Calculated properties

KHg₂InSe₄ [I222]
functional: PBEsol
static dielectric constant ε0: 11.0

AlGaPBi [Cc]
functional: r2SCAN
formation energy from the elements: -0.26 eV atom⁻¹

ordered NaBr₀.₂I₀.₈ [I4/mmm]
functional: HSE06
calculated Eg: 4.69 eV

Sn₂Pb₄SiO₈ [I4̄m2]
functional: HSE06
calculated Eg: 2.46 eV